DFT results

crystal	symmetry	functional	result
As2Cl6Hg	C2/c	r2SCAN+rVV10	average volume per atom 28.5 Å3/atom
FeMoO8Sr4	C2/m	r2SCAN+U	minimum Mo–O interatomic distance 1.88 Å; minimum Fe–O interatomic distance 1.98 Å; minimum Sr–O interatomic distance 2.42 Å